First-principles data

Fe4O11Sr4 (space group Cmmm), at 300 K | r2SCAN+U | frequency at 50% cumulative lattice thermal conductivity 70 1/cm | frequency at 90% cumulative lattice thermal conductivity 313 1/cm
In2Pt3 (space group P6_3/mmc), at 600 K | r²SCAN | frequency at 50% cumulative lattice thermal conductivity 36 1/cm | frequency at 90% cumulative lattice thermal conductivity 103 1/cm
Mg2OSe (space group Pmmn), at 300 K | r²SCAN | frequency at 50% cumulative lattice thermal conductivity 90 1/cm | frequency at 90% cumulative lattice thermal conductivity 351 1/cm
CaSn2F6 (space group C2/c), at 300 K | r²SCAN | frequency at 50% cumulative lattice thermal conductivity 36 1/cm | frequency at 90% cumulative lattice thermal conductivity 158 1/cm
AlFO3Te (space group P2_1/c), at 300 K | r²SCAN | frequency at 50% cumulative lattice thermal conductivity 64 1/cm | frequency at 90% cumulative lattice thermal conductivity 224 1/cm
In2O6Te (space group Pnnm), at 600 K | r²SCAN | frequency at 50% cumulative lattice thermal conductivity 59 1/cm | frequency at 90% cumulative lattice thermal conductivity 128 1/cm
As2Ni3O8 (space group P-1), at 600 K | r2SCAN+U | frequency at 50% cumulative lattice thermal conductivity 81 1/cm | frequency at 90% cumulative lattice thermal conductivity 237 1/cm
NdPS (space group Pnma), at 600 K | r²SCAN | frequency at 50% cumulative lattice thermal conductivity 63 1/cm | frequency at 90% cumulative lattice thermal conductivity 142 1/cm
BaF7Ta (space group Pa-3), at 300 K | r²SCAN | frequency at 50% cumulative lattice thermal conductivity 32 1/cm | frequency at 90% cumulative lattice thermal conductivity 117 1/cm
Se5Te (space group C2), at 300 K | r2SCAN+rVV10 | frequency at 50% cumulative lattice thermal conductivity 33 1/cm | frequency at 90% cumulative lattice thermal conductivity 82 1/cm
CrO5TiY (space group Pbam), at 600 K | r2SCAN+U | frequency at 50% cumulative lattice thermal conductivity 78 1/cm | frequency at 90% cumulative lattice thermal conductivity 338 1/cm
Y2O(CN2)2 (space group C2/c), at 600 K | r²SCAN | frequency at 50% cumulative lattice thermal conductivity 70 1/cm | frequency at 90% cumulative lattice thermal conductivity 215 1/cm
Ba2NbO6Y (space group I4/m), at 300 K | r²SCAN | frequency at 50% cumulative lattice thermal conductivity 138 1/cm | frequency at 90% cumulative lattice thermal conductivity 305 1/cm
ordered Ga0.5Al1.5O3 (space group P-1), at 300 K | r²SCAN | frequency at 50% cumulative lattice thermal conductivity 94 1/cm | frequency at 90% cumulative lattice thermal conductivity 286 1/cm
Ge2P2Sr (space group R-3m), at 300 K | r2SCAN+rVV10 | frequency at 50% cumulative lattice thermal conductivity 74 1/cm | frequency at 90% cumulative lattice thermal conductivity 122 1/cm
Al4As4SeZn (space group R3m), at 300 K | r²SCAN | frequency at 50% cumulative lattice thermal conductivity 72 1/cm | frequency at 90% cumulative lattice thermal conductivity 130 1/cm